{"formula": "biphosphammite (NH6PO4)", "xc": "r2SCAN", "dNN(N–H) [angstrom]": 1.03, "dNN(H–O) [angstrom]": 1.20, "dNN(P–O) [angstrom]": 1.54}
{"formula": "Cs2MnI2Cl2", "sg": "C2/m", "xc": "r2SCAN+U+rVV10", "dNN(Mn–Cl) [angstrom]": 2.36, "dNN(Mn–I) [angstrom]": 3.12, "dNN(Cs–Cl) [angstrom]": 3.33}
{"formula": "LiTlNpCl6", "sg": "P-31c", "xc": "r2SCAN+U", "dNN(Li–Cl) [angstrom]": 2.60, "dNN(Np–Cl) [angstrom]": 2.62, "dNN(Tl–Cl) [angstrom]": 3.20}
{"formula": "Sr5Pu5O18", "sg": "P-1", "xc": "r2SCAN+U", "dNN(Pu–O) [angstrom]": 1.96, "dNN(Sr–O) [angstrom]": 2.41}
{"formula": "SmDyS2I2", "sg": "Pmm2", "xc": "r2SCAN+rVV10", "dNN(Dy–S) [angstrom]": 2.73, "dNN(Sm–S) [angstrom]": 2.75, "dNN(Dy–I) [angstrom]": 3.03, "dNN(Sm–I) [angstrom]": 3.08}
{"formula": "C32H20Cu2Mo4N4O17", "sg": "P-1", "xc": "r2SCAN+rVV10", "dNN(H–C) [angstrom]": 1.08, "dNN(C–O) [angstrom]": 1.25, "dNN(N–C) [angstrom]": 1.33, "shortest C–C bond length [angstrom]": 1.36, "dNN(Mo–O) [angstrom]": 1.70, "dNN(Cu–O) [angstrom]": 1.89}
{"formula": "Cs2TiO2S", "sg": "Cmcm", "xc": "r2SCAN", "dNN(Ti–O) [angstrom]": 1.94, "dNN(Ti–S) [angstrom]": 2.30, "dNN(Cs–O) [angstrom]": 3.17}
{"formula": "Cs2PdI2Br4", "sg": "I4/mmm", "xc": "r2SCAN+rVV10", "dNN(Pd–Br) [angstrom]": 2.46, "shortest I–I bond length [angstrom]": 2.88, "dNN(Cs–Br) [angstrom]": 3.75}
{"formula": "C13H18N4O2S", "sg": "P-1", "xc": "r2SCAN+rVV10", "dNN(H–O) [angstrom]": 1.00, "dNN(H–N) [angstrom]": 1.02, "dNN(C–H) [angstrom]": 1.08, "dNN(C–N) [angstrom]": 1.15, "dNN(C–O) [angstrom]": 1.35, "shortest C–C bond length [angstrom]": 1.39}
{"formula": "C11H14O3", "sg": "P1", "xc": "r2SCAN+rVV10", "dNN(C–H) [angstrom]": 1.09, "dNN(C–O) [angstrom]": 1.21, "shortest C–C bond length [angstrom]": 1.33}
{"formula": "BaV2MoO8", "sg": "C2/m", "xc": "r2SCAN+U", "dNN(V–O) [angstrom]": 1.64, "dNN(Mo–O) [angstrom]": 1.98, "dNN(Ba–O) [angstrom]": 2.82}
{"formula": "Ti3S", "sg": "I-4", "xc": "r2SCAN", "dNN(Ti–S) [angstrom]": 2.46}